When TaB2 on top of CdS (10-10) is calculated with r2SCAN with HSE06 band edges (remark: this method failed a lab check: a barrier's change between two contacts on one III–V crystal; this method failed a lab check: a barrier's change between two nitrides or other such compounds on Si or Ge), the electron barrier is -0.174 eV and the hole barrier is 2.34 eV.
We ran r2SCAN+rVV10 on DyH2 (111)/YH2 (111) and found that its work of separation is 2.08 J/m², its shortest distance across is 2.24 Å and its contact potential is 0.0300 eV.